DFT results

HSE06 hybrid DFT predicts that H interstitial near the amorphous HfO2/amorphous InGa3Zn2O8 interface (3.8 Å into the amorphous HfO2 from interface 2, bonded to 1 O at charge +1, bonded to 3 Hf at charge -1, Fermi level at the VBM of amorphous InGa3Zn2O8, against H2 molecules) (remark: one site in one model; includes a wider rearrangement of the stack; not checked against measurements) has a formation energy of the defect with charge q = -1 of 4.26 eV.
r2SCAN meta-GGA predicts that F on O's site in amorphous In-Ga-Zn oxide (In:Ga:Zn = 2:1:1) (at an O site originally bonded to Ga at 1.83 Å, Ga at 1.84 Å, Zn at 2.03 Å, Fermi level at the conduction band minimum, against ½F2 and ½O2) (remark: a learned potential made the glass; not checked against measurements; one site in one model; includes a lasting rearrangement of the glass) has a formation energy at charge -1 of 0.78 eV.
optB88-vdW//rev-vdW-DF2 predicts that CH3N(CH)CH3 on δ-Ni2Si(100), Ni-terminated, in the b < a < c axis setting (remark: the same calculation in rev-vdW-DF2 missed its lab check) has a formation energy relative to CH4(g), NH3(g) and H2(g) of 2.57 eV.
RPBE//rev-vdW-DF2 gives SiHI2 on the Ni/Si-terminated NiSi(010) surface (b < a < c setting) (remark: the same calculation in rev-vdW-DF2 missed its lab check; a bond is so stretched that an adsorbate may be little more than its pieces; some starts fell apart, so it may be short-lived) a formation energy relative to HI(g), SiH4(g) and H2(g) of -1.55 eV.
r2SCAN+rVV10//rev-vdW-DF2 predicts that Ni(CH2CHCH2)(CH2CCH2) adsorbed on the Si-terminated NiSi2(111) surface (remark: the same calculation in rev-vdW-DF2 missed its lab check) has a formation energy, ΔE_form, using solid Ni, CH4 gas and H2 gas as references of 5.41 eV.
rev-vdW-DF2 gives CH3CH2CH2CH2 adsorbed on Si-terminated ZrSi2(021) (axes c < a < b) (remark: this method missed its lab check) an E_form using CH4 gas and H2 gas as references of 1.38 eV.
RPBE//rev-vdW-DF2 predicts that adsorbed CH3CO on Al/Co-terminated CoAl(110) (remark: the same calculation in rev-vdW-DF2 missed its lab check) has a formation energy relative to CH4(g), H2O(g) and H2(g) of 2.22 eV.
r2SCAN meta-GGA gives F on O's site in amorphous In-Ga-Zn oxide (In:Ga:Zn = 3:2:1) (at an O site originally bonded to Ga at 2.00 Å, In at 2.15 Å, In at 2.17 Å, In at 2.23 Å, Fermi level at the conduction band minimum, against ½F2 and ½O2) (remark: a learned potential made the glass; not checked against measurements; one site in one model; includes a lasting rearrangement of the glass) a formation energy at charge -1 of 0.34 eV.